At the DFT (LDA) level, orthorhombic VSbO$_5$ (space group Amm2) (remark: doubtful) shows an electron band mass of 0.37 m_e.
At the DFT (PBE) level, tetragonal FeIr$_6$Co (space group P4/mmm) (remark: not the ground state; doubtful) shows an average DOS within approximately ±0.2 eV of the Fermi level of 1.203 states/eV per atom, a spin polarization P close to the Fermi level of 5.87 % and a maximum spin magnetic moment on a single atom of 2.461 Bohr magnetons.